DFT results

Within r²SCAN+rVV10, the Pd<sub>4</sub>Pt<sub>2</sub>Au<sub>3</sub>Bi (001) surface in No. 139 is found to have a surface energy of 1.50 J/m².

A neutral gallium-site vacancy (VGa) in Ti<sub>6</sub>RhGa in No. 200 was studied in DFT-r2SCAN, where its change of the net moment by a vacancy equals 2.03 μB.

Within DFT-r2SCAN, the Mo<sub>16</sub>N<sub>21</sub> (0001) surface in No. 189 (slab: large) is found to have an adsorption energy of F by r2SCAN of -1.97 eV.

Within DFT-HSE06, TlIn<sub>2</sub>Ga<sub>2</sub>O<sub>6</sub>(AsO<sub>4</sub>) in No. 148 is found to have a calculated least direct gap of 2.61 eV and a calculated band gap with spin-orbit coupling of 2.52 eV.